Simulation summary

monoclinic Cu3TeS (P21/m)
functional: r2SCAN+rVV10
unscreened plasma energy of the conduction electrons: 2.87 eV
smallest principal value of unscreened ħω_p: 1.82 eV
lowest volume plasmon energy Ep: 1.93 eV
photon-energy span of the clear window above the plasmon: 0.00 eV
fraction of incident sunlight absorbed by an opaque specimen: 60 %
daylight transmittance of a 10 nm film: 73 %

Ti4SiB (P4/mcc)
functional: r2SCAN
unscreened plasma energy of the conduction electrons: 3.48 eV
smallest principal value of unscreened ħω_p: 2.86 eV
lowest volume plasmon energy Ep: 18.57 eV
fraction of incident sunlight absorbed by an opaque specimen: 45 %
daylight transmittance of a 10 nm film: 24 %
hyperbolic spectral bandwidth Δ(ħω): 0.00 eV

Ba2Ir3AuSn4 (P-4m2)
functional: r2SCAN
unscreened plasma energy of the conduction electrons: 3.68 eV
smallest principal value of unscreened ħω_p: 2.01 eV
lowest volume plasmon energy Ep: 11.69 eV
−ε′/ε″ (633 nm): 0.45
fraction of incident sunlight absorbed by an opaque specimen: 39 %
daylight transmittance of a 10 nm film: 36 %

cubic TiMn2Co (F-43m)
functional: r2SCAN
unscreened plasma energy of the conduction electrons: 2.62 eV
lowest volume plasmon energy Ep: 14.59 eV
fraction of incident sunlight absorbed by an opaque specimen: 42 %
daylight transmittance of a 10 nm film: 18 %
avg. Im ε_inter for λ from 800 to 2500 nm: 37